{"compound": "BeZrN2", "space_group": "P3m1, #156", "method": "DFT-r2SCAN", "optical dielectric constant calculated with r2SCAN": 7.37}
{"compound": "Sr2Sn2V4WMoO22", "space_group": "P1, #1", "method": "DFT-r2SCAN", "optical dielectric constant calculated with r2SCAN": 3.82}
{"compound": "α-LiMgP", "method": "DFT-r2SCAN", "optical dielectric constant calculated with r2SCAN": 6.17}
{"compound": "Sr4Ti3Nb2O15", "space_group": "R-3m", "method": "DFT-r2SCAN", "optical dielectric constant calculated with r2SCAN": 5.62}
{"compound": "ZnBe4Se5", "space_group": "R3m, #160", "method": "DFT-r2SCAN", "optical dielectric constant calculated with r2SCAN": 5.73}
{"compound": "YFe3IrAs12", "space_group": "R-3, #148", "method": "DFT-r2SCAN", "optical dielectric constant calculated with r2SCAN": 24.33}
{"compound": "ZnSi2CN2", "space_group": "I-4m2, #119", "method": "DFT-r2SCAN", "optical dielectric constant calculated with r2SCAN": 5.35}
{"compound": "Rb2SnTe4", "space_group": "P21/m", "method": "DFT-r2SCAN", "optical dielectric constant calculated with r2SCAN": 7.19}
{"compound": "brannerite-type cadmium metavanadate", "method": "DFT-r2SCAN", "optical dielectric constant calculated with r2SCAN": 5.44}
{"compound": "GaAlO3", "space_group": "R3c, #161", "method": "DFT-r2SCAN", "optical dielectric constant calculated with r2SCAN": 3.52}
{"compound": "Ca2Sn3O8", "space_group": "R-3m, #166", "method": "DFT-r2SCAN", "optical dielectric constant calculated with r2SCAN": 3.43}
{"compound": "chalcopyrite CdSiSb2", "method": "DFT-r2SCAN", "optical dielectric constant calculated with r2SCAN": 14.59}
{"compound": "BeWO4", "space_group": "F-43m", "method": "DFT-r2SCAN", "optical dielectric constant calculated with r2SCAN": 2.35}
{"compound": "CdAl4P4S", "space_group": "I-4", "method": "DFT-r2SCAN", "optical dielectric constant calculated with r2SCAN": 7.27}
{"compound": "Pb4TiGe3O12", "space_group": "R3m, #160", "method": "DFT-r2SCAN", "optical dielectric constant calculated with r2SCAN": 5.58}
{"compound": "griceite (lithium fluoride)", "method": "DFT-r2SCAN", "optical dielectric constant calculated with r2SCAN": 1.99, "measured": "electronic permittivity = 1.9 (from n squared)"}
{"compound": "magnesium hexafluorogermanate", "space_group": "R-3, #148", "method": "DFT-r2SCAN", "optical dielectric constant calculated with r2SCAN": 2.00}
{"compound": "AgMgBeAlTe4", "space_group": "I-4, #82", "method": "DFT-r2SCAN", "optical dielectric constant calculated with r2SCAN": 6.69}
{"compound": "r-BN", "space_group": "R3m", "method": "DFT-r2SCAN", "optical dielectric constant calculated with r2SCAN": 3.72, "measured": "BN (phase not stated): electronic permittivity = 4.5"}
{"compound": "zirconium vanadate", "space_group": "R-3, #148", "method": "DFT-r2SCAN", "optical dielectric constant calculated with r2SCAN": 3.57}
{"compound": "cesium metagermanate", "space_group": "C2/m, #12", "method": "DFT-r2SCAN", "optical dielectric constant calculated with r2SCAN": 2.83}
{"compound": "NaCuAl2Te4", "space_group": "Pc, #7", "method": "DFT-r2SCAN", "optical dielectric constant calculated with r2SCAN": 6.74}
{"compound": "Hg3Te2I2", "space_group": "Cmm2, #35", "method": "DFT-r2SCAN", "optical dielectric constant calculated with r2SCAN": 7.75}
{"compound": "ScTaO4", "space_group": "P21/c", "method": "DFT-r2SCAN", "optical dielectric constant calculated with r2SCAN": 4.85}